DFT results

intermetallic Y3Au2Ga (P4/mmm, no. 123)
functional: PBEsol
K_0: 87 GPa

AgCu2AuSn2 (Cmcm), (010) surface, 12.6 Å film
functional: r2SCAN
electronic DOS in a window of about ±0.2 eV centered on the Fermi energy: 0.294 states/eV per atom

Zr2Ti4NbN7 (R-3m), O substituting for N (site 2 of 4), 4.76% O
functional: r2SCAN
electronic DOS in a window of about ±0.4 eV centered on the Fermi energy: 0.390 states/eV per atom

SrAu2SnS4 (strontium gold tin sulfide) (I222, no. 23)
functional: PBEsol+D3(BJ)
electron effective mass m*: 0.41 m_e

V2W6CN7 (P3m1, no. 156), phosphorus substituting for nitrogen (site 7 of 7), 14.3% P-doped
functional: PBEsol
electronic DOS in a window of about ±0.4 eV centered on the Fermi energy: 0.439 states/eV per atom

Ba2InGaO5 (barium indium gallium oxide) (Ima2, no. 46), zinc substituting for gallium, substitution level 1/4
functional: HSE06
remark: doubtful: the k-mesh, or the interpolation on it, may be too coarse
calculated largest energy gap near the Fermi level: 3.076 eV

Ta3WAs4 (Cc)
functional: SevenNet-l3i5 (machine-learned potential)
remark: doubtful: it relaxed to a cell whose proportions differ from the given one's by over 8%
E_form: -0.41 eV/atom

intermetallic NbNi3, (0001) surface slab, slab thickness of about 13 Å
functional: PBEsol
work function φ: 4.96 eV

intermetallic LaYAl2 (Fm-3m, no. 225), neutral interstitial boron atom, 32-atom supercell
functional: r²SCAN+SOC
electronic DOS in a window of about ±0.4 eV centered on the Fermi energy: 0.469 states/eV per atom

La6C2N (C2/m, no. 12)
functional: MVS
electronic DOS in a window of about ±0.2 eV centered on the Fermi energy: 0.899 states/eV per atom

Cd2HgO3 (Cm), neutral Cd vacancy, 30-atom cell
functional: PBEsol0
calculated E_LUMO − E_HOMO: 1.229 eV
total magnetic moment per cell: 2 Bohr magnetons
maximum atom-resolved spin moment: 0.598 Bohr magnetons

intermetallic BaCu2Al (010) surface (Pmmn, no. 59), 6.9-Å-thick slab
functional: TM
remark: doubtful: it includes the strain energy of another functional's geometry
surface energy σ: 1.13 J m-2